According to r²SCAN, Pb2Ir2O7 (Fd-3m) has a net magnetization of 0.0 Bohr magnetons per atom.
According to HSE06, CsCuHfSe2S (Cmcm) has a net magnetization of 0.0 Bohr magnetons per atom.
According to r2SCAN+rVV10, YCuAs2 (P4/nmm) has a net magnetization of 0.0 Bohr magnetons per atom.
According to optB88-vdW, ZnNb5S12 (P2/c) has a net magnetization of 0.0 Bohr magnetons per atom.